Simulation summary

When N2S3O2 (C2/c) is calculated with SCAN+rVV10, the volume is 16 Å³ per atom.